| compound | symmetry | case | method | result |
|---|---|---|---|---|
| tetragonal LaBiTi2O6 | P4/mmm | - | GGA-PBEsol | unit-cell edge length a 3.906 Å; unit cell dimension c 7.933 Å; crystal density 7.402 g/cc; average nearest-neighbour interatomic distance 2.115 Å; minimum first-shell distance around Ti 1.958 Å; longest Ti–neighbour distance in the first coordination sphere 2.007 Å |
| trigonal NbMoSSe3 | P3m1 | - | DFT-LDA | electronic density of states near the Fermi level (within about 0.2 eV) 0.457 states/eV per atom |
| hexagonal Ni2Ge (dinickel germanide) | P6_3/mmc | - | revTPSS | electronic density of states near the Fermi level (within about 0.2 eV) 0.608 states/eV per atom |
| trigonal Cd2SeTe | P3m1 | under biaxial strain of +0.8% in the (0001) plane | bond-order (force field) | strain energy E_s 1.087 meV atom⁻¹; average in-plane stress (tensile positive) 0.684 GPa |
| Au2HfS3 | Cc | - | GGA-PBE | E_form -0.68 eV per atom |
| orthorhombic Lu4PdGe8 | Pmm2 | - | GGA-PBE | electronic density of states near the Fermi level (within about 0.4 eV) 0.364 states/eV per atom |
| orthorhombic Ga3AlN2P2 | Cmm2 | +3.6% equibiaxial strain in (001), other strain components zero | PBEsol+D3(BJ) | strain energy E_s 30.96 meV atom⁻¹; average in-plane stress (tensile positive) 8.437 GPa |
| SrSc2TiO6 | Imm2 | - | GGA-PBEsol | bulk modulus B_0 132 GPa |
| hexagonal Ni4GeSi | P-6m2 | at a pressure of 9 GPa | GGA-PBE | electronic density of states near the Fermi level (within about 0.2 eV) 0.574 states/eV per atom |
| trigonal WTaS3Se | P3m1 | in the unit cell of WReS3Se | DFT-LDA | electronic density of states near the Fermi level (within about 0.2 eV) 0.394 states/eV per atom |
| tetragonal GeBiSbSe4 | I-4m2 | - | GGA-PBEsol | volume per atom 26.2 Å³/atom |
| Heusler Ni2MnGe | Fm-3m | at a pressure of 3 GPa | rev-vdW-DF2 | electronic density of states near the Fermi level (within about 0.2 eV) 0.685 states/eV per atom; average v_F 3.926 10⁵ m/s; spin polarization near the Fermi level -26.07 %; highest spin magnetic moment among all atomic sites 3.283 μB |